First-principles data

the second transition state in the aqueous cleavage of the Si-N bond of Si(OH)F2-NHSiH3 (a cluster model of silicon nitride) by HF, 3 further explicit waters, etchant at 1 mol/L, associative path; at this point: H transfer by ωB97M-V/SMD//B3LYP-D4 => Si-N Wiberg bond order (bond to the leaving group) 0.62, intrinsic atomic orbital charge on the central Si 1.98 e, intrinsic atomic orbital charge on the leaving N -1.08 e
first intermediate on the Si–N cleavage pathway for NH2O⁻ attack on the SiN_x model cluster Si(NH2)3-NH2 in water, 3 further explicit waters, etchant at 1 mol/L, associative path; at this point: adduct by ωB97M-V/SMD//B3LYP-D4 => Si-N Wiberg bond order (bond to the leaving group) 0.68, intrinsic atomic orbital charge on the central Si 1.69 e, intrinsic atomic orbital charge on the leaving N -1.00 e, Si-O Wiberg bond order (new bond) 0.48